Simulation summary

AgCrCl₆ in C2/m, no. 12 / r2SCAN+U+rVV10 / volume: 23 Å³/atom
Mn₂Pd₈Te in Immm, no. 71 / r2SCAN / volume: 16 Å³/atom
MgHgCl₄ in C2/m, no. 12 / r2SCAN+rVV10 / volume: 24 Å³/atom
YRhGa5 in P4/mmm / r2SCAN / volume: 18 Å³/atom
SrMgPt₄ in F4̄3m, no. 216 / r2SCAN / volume: 19 Å³/atom
TiWB₂ in Amm2, no. 38 / r2SCAN / volume: 10 Å³/atom
Ir₂ZnGe in P4/mmm, no. 123 / r2SCAN / volume: 14 Å³/atom
VCr₂ in I4/mmm, no. 139 / r2SCAN / volume: 13 Å³/atom
Ra₂NbF₈ in Cm, no. 8 / r2SCAN / volume: 17 Å³/atom
Co2NiPd6 in Fmmm / r2SCAN / volume: 14 Å³/atom
Y₅Sn₃C in P6₃/mcm, no. 193 / r2SCAN / volume: 25 Å³/atom
C₁₀H₈N₄S in P3₂21, no. 154 / r2SCAN+rVV10 / volume: 10 Å³/atom